Calculated properties

A Ga atom (bonded to 4 O; 3.14 Å from the defect) at an O vacancy holding two H (charge +2; as one H on metal and a hydroxyl; the missing O was bonded to 1 In and 2 Ga; nearest metals Ga at 1.7 Å, In at 2.2 Å, Ga at 2.5 Å, Zn at 3.0 Å and Ga at 3.5 Å) in amorphous InGaZnO4 of low density (5.53 g/cm³) was studied in HSE06 on r2SCAN geometries (remark: such values missed their lab check; a learned potential made the glass), where its quadrupole coupling C_Q of ⁷¹Ga equals -13.6 MHz.